Calculated properties

Task: estimate the r²SCAN on r²SCAN+rVV10 geometries result for γ-InSe in space group R3m with N on 3.12% of its Se sites, N(N) = 5.3×10²⁰ cm⁻³ (bulk layered structure, periodic neutral dopants, site beside 3 In in the upper half of the layer (along z), host r2SCAN+rVV10 lattice, Wyckoff site symmetry 3m, SOC off) (remark: not checked against measurements; another form is close in energy, and other methods may prefer it; its carriers are neither clearly free nor bound; the valence band edge is ill-defined).
Answer: theoretical mean energy of the minority-spin impurity band in the gap (above the valence band edge) 0.13 eV, theoretical bottom of the minority-spin impurity band in the gap (above the valence band edge) 0.02 eV, theoretical top of the minority-spin impurity band in the gap (above the valence band edge) 0.29 eV, filling of the minority-spin impurity band in the gap 2 %, share on N of the minority-spin impurity band in the gap 36 % and share on N's neighbors of the minority-spin impurity band in the gap 9 %

Q: What does TASK on r²SCAN geometries give for heavily calcium-doped GaN (P63mc, 2.78% of the gallium replaced, 1.2×10²¹ dopant atoms/cm³) (without spin-orbit coupling, periodic arrangement of neutral dopant atoms, undoped bulk r2SCAN cell dimensions) (remark: not checked against measurements; its carriers are neither clearly free nor bound; the valence band edge is ill-defined)?
A: The theoretical mean energy of the minority-spin impurity band in the gap (above the valence band edge) is 0.18 eV, the theoretical bottom of the minority-spin impurity band in the gap (above the valence band edge) is 0.14 eV, the theoretical top of the minority-spin impurity band in the gap (above the valence band edge) is 0.20 eV, the filling of the minority-spin impurity band in the gap is 10 %, the share on Ca of the minority-spin impurity band in the gap is 7 % and the share on Ca's neighbors of the minority-spin impurity band in the gap is 46 %.